DFT results

* Al(C2H5)2Cl adsorbed on the Al-terminated (110) surface of γ-TiAl: detailed balance with unit sticking on optB88-vdW//rev-vdW-DF2 (remark: the same calculation in rev-vdW-DF2 missed its lab check on binding energies; some starts fell apart, so it may be short-lived) log10 of the desorption rate constant in s⁻¹ (200 °C) 3.1, log10 of the desorption rate constant in s⁻¹ (300 °C) 5.7, log10 of the desorption rate constant in s⁻¹ (400 °C) 7.5
* MoOF2* on Mo(321): detailed balance with unit sticking on optB88-vdW//rev-vdW-DF2 (remark: the same calculation in rev-vdW-DF2 missed its lab check on binding energies; some starts fell apart, so it may be short-lived) log10 of the desorption rate constant in s⁻¹ (200 °C) -38.3, log10 of the desorption rate constant in s⁻¹ (300 °C) -28.3, log10 of the desorption rate constant in s⁻¹ (400 °C) -21.3
* AlH2(Me-amd) adsorbed on the Al/Sc-terminated (111) surface of Al3Sc, Me-amd: N,N'-dimethylacetamidinate: detailed balance with unit sticking on optB88-vdW//rev-vdW-DF2 (remark: the same calculation in rev-vdW-DF2 missed its lab check on binding energies; some starts fell apart, so it may be short-lived) log10 of the desorption rate constant in s⁻¹ (200 °C) 5.3, log10 of the desorption rate constant in s⁻¹ (300 °C) 8.0, log10 of the desorption rate constant in s⁻¹ (400 °C) 9.9
* CH3CN* on Ni(111): detailed balance with unit sticking on rev-vdW-DF2 (remark: this method missed its lab check on binding energies) log10 of the desorption rate constant in s⁻¹ (200 °C) 0.4, log10 of the desorption rate constant in s⁻¹ (300 °C) 3.2, log10 of the desorption rate constant in s⁻¹ (400 °C) 5.2
* Si3H8 on Si-terminated NbSi2(10-12): detailed balance with unit sticking on rev-vdW-DF2 (remark: this method missed its lab check on binding energies; some starts fell apart, so it may be short-lived) log10 of the desorption rate constant in s⁻¹ (200 °C) 2.6, log10 of the desorption rate constant in s⁻¹ (300 °C) 5.5, log10 of the desorption rate constant in s⁻¹ (400 °C) 7.5
* TiF3 on Al-terminated Al3Ti(110): detailed balance with unit sticking on optB88-vdW//rev-vdW-DF2 (remark: the same calculation in rev-vdW-DF2 missed its lab check on binding energies) log10 of the desorption rate constant in s⁻¹ (200 °C) -8.2, log10 of the desorption rate constant in s⁻¹ (300 °C) -3.6, log10 of the desorption rate constant in s⁻¹ (400 °C) -0.4
* HF on Si-terminated TaSi2(10-12): detailed balance with unit sticking on RPBE//rev-vdW-DF2 (remark: the same calculation in rev-vdW-DF2 missed its lab check on binding energies) log10 of the desorption rate constant in s⁻¹ (200 °C) 13.3, log10 of the desorption rate constant in s⁻¹ (300 °C) 13.3, log10 of the desorption rate constant in s⁻¹ (400 °C) 13.3
* Al(CH3)ClI on Al-terminated Al3Ta(110): detailed balance with unit sticking on optB88-vdW//rev-vdW-DF2 (remark: the same calculation in rev-vdW-DF2 missed its lab check on binding energies) log10 of the desorption rate constant in s⁻¹ (200 °C) -3.8, log10 of the desorption rate constant in s⁻¹ (300 °C) -0.1, log10 of the desorption rate constant in s⁻¹ (400 °C) 2.5
* SiHBr3* on Si-terminated HfSi(210) (cell axes b < c < a): detailed balance with unit sticking on rev-vdW-DF2 (remark: this method missed its lab check on binding energies; some starts fell apart, so it may be short-lived) log10 of the desorption rate constant in s⁻¹ (200 °C) -4.7, log10 of the desorption rate constant in s⁻¹ (300 °C) -1.0, log10 of the desorption rate constant in s⁻¹ (400 °C) 1.6
* adsorbed CH3C(O)CHCCH2 on the Si-terminated (011) facet of PtSi (axes chosen so that b < a < c): detailed balance with unit sticking on RPBE//rev-vdW-DF2 (remark: the same calculation in rev-vdW-DF2 missed its lab check on binding energies) log10 of the desorption rate constant in s⁻¹ (200 °C) -3.2, log10 of the desorption rate constant in s⁻¹ (300 °C) 0.8, log10 of the desorption rate constant in s⁻¹ (400 °C) 3.6
* SiF3I adsorbed on Si-terminated hexagonal MoSi2(10-11): detailed balance with unit sticking on r2SCAN+rVV10//rev-vdW-DF2 (remark: the same calculation in rev-vdW-DF2 missed its lab check on binding energies) log10 of the desorption rate constant in s⁻¹ (200 °C) 12.8, log10 of the desorption rate constant in s⁻¹ (300 °C) 13.3, log10 of the desorption rate constant in s⁻¹ (400 °C) 13.6
* CH3C(O)CHCCH2 adsorbed on Al/Ir-terminated IrAl(110): detailed balance with unit sticking on RPBE//rev-vdW-DF2 (remark: the same calculation in rev-vdW-DF2 missed its lab check on binding energies) log10 of the desorption rate constant in s⁻¹ (200 °C) 3.6, log10 of the desorption rate constant in s⁻¹ (300 °C) 6.3, log10 of the desorption rate constant in s⁻¹ (400 °C) 8.3
* CH3CN adsorbed on NiSi(111) exposing both Ni and Si atoms: detailed balance with unit sticking on r2SCAN+rVV10//rev-vdW-DF2 (remark: the same calculation in rev-vdW-DF2 missed its lab check on binding energies) log10 of the desorption rate constant in s⁻¹ (200 °C) -4.2, log10 of the desorption rate constant in s⁻¹ (300 °C) -0.4, log10 of the desorption rate constant in s⁻¹ (400 °C) 2.3
* CH2NH adsorbed on HfN(100) exposing both Hf and N atoms: detailed balance with unit sticking on RPBE//rev-vdW-DF2 (remark: the same calculation in rev-vdW-DF2 missed its lab check on binding energies) log10 of the desorption rate constant in s⁻¹ (200 °C) 1.8, log10 of the desorption rate constant in s⁻¹ (300 °C) 4.5, log10 of the desorption rate constant in s⁻¹ (400 °C) 6.3
* SiH3I adsorbed on Si-terminated IrSi(011) (axes b < a < c): detailed balance with unit sticking on optB88-vdW//rev-vdW-DF2 (remark: the same calculation in rev-vdW-DF2 missed its lab check on binding energies; some starts fell apart, so it may be short-lived) log10 of the desorption rate constant in s⁻¹ (200 °C) 9.9, log10 of the desorption rate constant in s⁻¹ (300 °C) 10.8, log10 of the desorption rate constant in s⁻¹ (400 °C) 11.5
* SiH3N(C(CH3)(NCH(CH3)2))(CH(CH3)2) adsorbed on Co(0001): detailed balance with unit sticking on r2SCAN+rVV10//rev-vdW-DF2 (remark: the same calculation in rev-vdW-DF2 missed its lab check on binding energies; some starts fell apart, so it may be short-lived) log10 of the desorption rate constant in s⁻¹ (200 °C) 10.5, log10 of the desorption rate constant in s⁻¹ (300 °C) 11.7, log10 of the desorption rate constant in s⁻¹ (400 °C) 12.5
* CH2NH on Mo/N-terminated β-Mo2N(001): detailed balance with unit sticking on r2SCAN+rVV10//rev-vdW-DF2 (remark: the same calculation in rev-vdW-DF2 missed its lab check on binding energies) log10 of the desorption rate constant in s⁻¹ (200 °C) -10.8, log10 of the desorption rate constant in s⁻¹ (300 °C) -5.8, log10 of the desorption rate constant in s⁻¹ (400 °C) -2.4
* CH3 adsorbed at the Si-terminated (011) face of MnP-structured RhSi, with axes b < a < c: detailed balance with unit sticking on RPBE//rev-vdW-DF2 (remark: the same calculation in rev-vdW-DF2 missed its lab check on binding energies) log10 of the desorption rate constant in s⁻¹ (200 °C) -6.7, log10 of the desorption rate constant in s⁻¹ (300 °C) -2.8, log10 of the desorption rate constant in s⁻¹ (400 °C) -0.1
* HCl adsorbed on CoSi2(110) exposing both Co and Si atoms: detailed balance with unit sticking on r2SCAN+rVV10//rev-vdW-DF2 (remark: the same calculation in rev-vdW-DF2 missed its lab check on binding energies) log10 of the desorption rate constant in s⁻¹ (200 °C) 10.9, log10 of the desorption rate constant in s⁻¹ (300 °C) 11.4, log10 of the desorption rate constant in s⁻¹ (400 °C) 11.7
* Al(CH3CH(CH2)CH3)2(EtCp) adsorbed on Al/Co-terminated CoAl(110): detailed balance with unit sticking on rev-vdW-DF2 (remark: this method missed its lab check on binding energies; the program warned about an electronic state) log10 of the desorption rate constant in s⁻¹ (200 °C) -12.6, log10 of the desorption rate constant in s⁻¹ (300 °C) -6.8, log10 of the desorption rate constant in s⁻¹ (400 °C) -2.7
* AlH3* on Ru(0001): detailed balance with unit sticking on RPBE//rev-vdW-DF2 (remark: the same calculation in rev-vdW-DF2 missed its lab check on binding energies) log10 of the desorption rate constant in s⁻¹ (200 °C) -15.8, log10 of the desorption rate constant in s⁻¹ (300 °C) -10.3, log10 of the desorption rate constant in s⁻¹ (400 °C) -6.4
* O2 on CsCl-structured RuSi(110), mixed Ru/Si termination: detailed balance with unit sticking on optB88-vdW//rev-vdW-DF2 (remark: the same calculation in rev-vdW-DF2 missed its lab check on binding energies) log10 of the desorption rate constant in s⁻¹ (200 °C) -0.5, log10 of the desorption rate constant in s⁻¹ (300 °C) 2.4, log10 of the desorption rate constant in s⁻¹ (400 °C) 4.5
* Si2H6* on Si-terminated TiSi(210) (cell axes b < c < a): detailed balance with unit sticking on rev-vdW-DF2 (remark: this method missed its lab check on binding energies; an adsorbate has partly split) log10 of the desorption rate constant in s⁻¹ (200 °C) -2.1, log10 of the desorption rate constant in s⁻¹ (300 °C) 1.4, log10 of the desorption rate constant in s⁻¹ (400 °C) 3.8
* SiCl2I2 adsorbed on CoSi(100) exposing both Co and Si atoms: detailed balance with unit sticking on optB88-vdW//rev-vdW-DF2 (remark: the same calculation in rev-vdW-DF2 missed its lab check on binding energies; an adsorbed state has a lower form, perhaps behind a barrier) log10 of the desorption rate constant in s⁻¹ (200 °C) 2.2, log10 of the desorption rate constant in s⁻¹ (300 °C) 4.8, log10 of the desorption rate constant in s⁻¹ (400 °C) 6.5
* SiH3N(CH3)2 adsorbed on Ni-terminated δ-Ni2Si(100) (axes b < a < c): detailed balance with unit sticking on rev-vdW-DF2 (remark: this method missed its lab check on binding energies; some starts fell apart, so it may be short-lived) log10 of the desorption rate constant in s⁻¹ (200 °C) -4.7, log10 of the desorption rate constant in s⁻¹ (300 °C) -0.6, log10 of the desorption rate constant in s⁻¹ (400 °C) 2.3
* H2O* on Ir(111): detailed balance with unit sticking on rev-vdW-DF2 (remark: this method missed its lab check on binding energies) log10 of the desorption rate constant in s⁻¹ (200 °C) 10.0, log10 of the desorption rate constant in s⁻¹ (300 °C) 10.8, log10 of the desorption rate constant in s⁻¹ (400 °C) 11.3
* BH2Br* on W(110): detailed balance with unit sticking on r2SCAN+rVV10//rev-vdW-DF2 (remark: the same calculation in rev-vdW-DF2 missed its lab check on binding energies) log10 of the desorption rate constant in s⁻¹ (200 °C) -18.9, log10 of the desorption rate constant in s⁻¹ (300 °C) -12.6, log10 of the desorption rate constant in s⁻¹ (400 °C) -8.2
* CH3Br on Si-terminated tetragonal WSi2(112): detailed balance with unit sticking on rev-vdW-DF2 (remark: this method missed its lab check on binding energies) log10 of the desorption rate constant in s⁻¹ (200 °C) 10.6, log10 of the desorption rate constant in s⁻¹ (300 °C) 11.2, log10 of the desorption rate constant in s⁻¹ (400 °C) 11.6
* CpH adsorbed on Al-terminated RuAl(100): detailed balance with unit sticking on rev-vdW-DF2 (remark: this method missed its lab check on binding energies) log10 of the desorption rate constant in s⁻¹ (200 °C) 2.3, log10 of the desorption rate constant in s⁻¹ (300 °C) 5.0, log10 of the desorption rate constant in s⁻¹ (400 °C) 6.9
* C2H2* on Rh(111): detailed balance with unit sticking on r2SCAN+rVV10//rev-vdW-DF2 (remark: the same calculation in rev-vdW-DF2 missed its lab check on binding energies; the slab's lower magnetic state isn't used) log10 of the desorption rate constant in s⁻¹ (200 °C) -16.2, log10 of the desorption rate constant in s⁻¹ (300 °C) -10.4, log10 of the desorption rate constant in s⁻¹ (400 °C) -6.4
* SiCl3CH3(ads) on TiSi2(021) (C49 structure, Si termination, a < c < b): detailed balance with unit sticking on r2SCAN+rVV10//rev-vdW-DF2 (remark: the same calculation in rev-vdW-DF2 missed its lab check on binding energies) log10 of the desorption rate constant in s⁻¹ (200 °C) 12.5, log10 of the desorption rate constant in s⁻¹ (300 °C) 13.0, log10 of the desorption rate constant in s⁻¹ (400 °C) 13.4
* AlH2(CH3) adsorbed on NiAl(110) exposing both Al and Ni atoms: detailed balance with unit sticking on r2SCAN+rVV10//rev-vdW-DF2 (remark: the same calculation in rev-vdW-DF2 missed its lab check on binding energies) log10 of the desorption rate constant in s⁻¹ (200 °C) -9.0, log10 of the desorption rate constant in s⁻¹ (300 °C) -4.5, log10 of the desorption rate constant in s⁻¹ (400 °C) -1.3